First-principles data

BaCaTi2O6 (space group P4/mmm) (at 4 GPa) was studied in PBE, where its electron effective mass equals 0.58 electron masses.

A two-dimensional crystal of WMoS2Se2 (+0.75% biaxial strain in its plane) was studied in GFN1-xTB (tight binding), where its electron effective mass equals 0.50 electron masses.

TiO2(B) (space group C2/m) (+3.6% uniaxial strain along [001], other dimensions held) was studied in AM05, where its electron effective mass equals 1.74 electron masses. Experiment gives unstrained TiO2 (anatase, I41/amd) an electron mass of 1 m_e (approximate).

SrLaGaO4 (space group I4mm) (-0.75% biaxial strain in the (110) plane) was studied in vdW-DF-cx, where its electron effective mass equals 0.73 electron masses.

Au2H2PCl (space group Pm) was studied in PBEsol+D3(BJ), where its electron effective mass equals 0.24 electron masses.

h-boron nitride (+2% biaxial strain in the (0001) plane, other dimensions held) was studied in LDA, where its electron effective mass equals 0.50 electron masses.

Within PBE+D3(BJ), AgHgAsS3 (space group Cc) is found to have an electron effective mass of 0.52 electron masses.

CdZn3Se2Te2 (space group Pm) (at 1 GPa) was studied in PBEsol, where its electron effective mass equals 0.08 electron masses.

Within PBE, Pb4HfZrSn2O12 (space group Amm2) (+1% biaxial strain in the (100) plane) is found to have an electron effective mass of 0.47 electron masses.

Within mBJ, KBiSn2O6 (space group P4/mmm) is found to have an electron effective mass of 0.40 electron masses.

B2NP (space group P3m1) was studied in RPBE, where its electron effective mass equals 0.43 electron masses.

Ba2Sb2O5 (space group P21/c) (+2% biaxial strain in the (001) plane, other dimensions held) was studied in r2SCAN, where its electron effective mass equals 0.56 electron masses.